With HSE06+D3, we obtain for GeCl2F3I [Cmce, No. 64] (remark: doubtful: it relaxed to a cell whose proportions differ from the given one's by over 8%) an electron effective mass of 0.96 mₑ. With HLE16, we obtain for Sc2TiVO6 [R3] (remark: not the ground state; doubtful) an electron effective mass of 2.29 mₑ. Calculations on C6H2Br4 [P2_1/c, No. 14] with HSE06+D3(BJ) yield an electron effective mass of 1.47 mₑ. Calculations on Yb2CN2Cl2 [C2/m, No. 12] with HSE06 yield an electron effective mass of 0.95 mₑ. With HSE06, we obtain for SrLu2HfO6 [R-3, No. 148] (ε_biax = +1% in the (0001) plane) an electron effective mass of 0.44 mₑ. Calculations on SrSn3Ti4O12 [Amm2, No. 38] (ε_[010] = -0.5%, uniaxial) with r²SCAN (remark: doubtful) yield an electron effective mass of 1.32 mₑ. Calculations on Ba3WO6 (tribarium tungstate) [Fm-3m, No. 225] (under 15 GPa pressure) with HSE06 yield an electron effective mass of 0.61 mₑ. With LAK, we obtain for an isolated sheet of ScSbSe3 (in-plane εxx = εyy = -0.8%) an electron effective mass of 0.46 mₑ.